[PBEsol+D3] (112̄0)-oriented trigonal ordered Ga₀.₅Al₀.₅N surface (P3m1), 4.7 Å thick film: IP = 5.46 eV
[PBE+D3] (0 0 1)-oriented orthorhombic ZnSn₂O₅ surface (Cmcm), 10.4 Å thick film: IP = 6.57 eV
[PBE] HfZrS4 (C2/m), sheet, 1 layer: IP = 6.37 eV
[LDA] ordered AlSe₀.₅S₀.₅, substitutional Bi on the S site (Bi_S) in a sheet, substituted fraction x = 1/8 (remark: doubtful): IP = 5.56 eV
[LAK] rock-salt MgSe (Fm-3m), (110) surface, 7.8 Å film: IP = 5.46 eV
[PBEsol] (0001)-oriented hexagonal La₂O₃ surface (P3̄m1), 12.1 Å thick film: IP = 5.56 eV
[LDA] (0 0 1)-oriented B1 AlN surface, 10.1 Å thick film: IP = 4.96 eV [experimental value: AlN (P63mc): ionisation energy = 9.5 eV (air-exposed epitaxial film, unchanged after sputter and anneal, synchrotron ARUPS)]
[rev-vdW-DF2] monoclinic CoIrCl₆ (C2), sheet, 1L: IP = 6.49 eV